Simulation summary

Within ωB97M-V/SMD//B3LYP-D4, the aqueous cleavage of the Sc-O bond of Sc(OH)F(H2O)-OSc(OH)2(H2O) (a cluster model of Sc2O3) by H3PO4 (3 further explicit waters, etchant at 1 mol/L, a path on which the metal first binds the new group) (remark: this method missed its lab check; includes the metal's uptake of water; the metal may hold too few waters; forms with a further bridge, which can be much lower, were left out) is found to have a Gibbs free energy of association of the separated reactants into the reactant complex at 25 °C of -91.7 kJ mol⁻¹, a free energy of the Sc–O bond-forming transition state TS1 relative to the isolated reactants at 25 °C of -86.2 kJ mol⁻¹, a ΔG for forming the first intermediate, with the bond unbroken and a new non-water ligand on the metal, from the separate reactants at 25 °C of -137.9 kJ mol⁻¹, a Gibbs free energy change at 25 °C from the separated reactants to the second intermediate, with the bond intact and a new non-water ligand on the metal center of -107.0 kJ mol⁻¹ and a ΔG of the product complex vs. separated reactants (25 °C) of -103.0 kJ mol⁻¹.
Mg_Zn-Vac_Zn in ZnO (charge +1, spin 3/2, about Cs symmetry, nucleus: O with 3 Zn at 2.01 to 2.02 Å, 3.63 Å from the atom with the most spin) was studied in PBEsol on HSE06 geometries, where its isotropic ¹⁷O HFCC equals -5.97 MHz, its anisotropic ¹⁷O hyperfine coupling constant b (A∥ = a + 2b) equals -17.8 MHz, its e²qQ/h for ¹⁷O equals -2.59 MHz and its integrated spin magnetization in the atom's Voronoi volume equals 0.431 electrons.
A Hf_Mg center in MgO (charge-state-specific ground-state geometry) was studied in r2SCAN meta-GGA (remark: the supercell may bias an open shell's anisotropy; not checked against measurements), where its lowest eigenvalue of the elastic dipole tensor in charge state +1, with the Fermi level at the VBM (positive for lattice expansion) equals 7.0 eV, its second-largest principal value of the elastic dipole tensor P_ij at q = +1 with the Fermi level at the valence band edge (positive sign for expansion) equals 10.0 eV and its highest principal component of the elastic dipole tensor, P_max (charge state +1, Fermi level at the valence band maximum, positive for expansion of the host) equals 10.0 eV.
Within harmonic transition-state theory on rev-vdW-DF2, the reaction H2O* + I* → HI* + OH* on Ni-terminated δ-Ni2Si(100) (axes b < a < c) (remark: this method missed its lab check on barriers) is found to have a log10 of the forward rate constant in s⁻¹ at 200 °C, per site at unit coverages of -0.5, a log10 of the forward rate constant in s⁻¹ at 300 °C, per site at unit coverages of 1.6, a log10 of the forward rate constant in s⁻¹ at 400 °C, per site at unit coverages of 3.1 and a log10 of the reverse rate constant in s⁻¹ at 300 °C, per site at unit coverages of 11.8.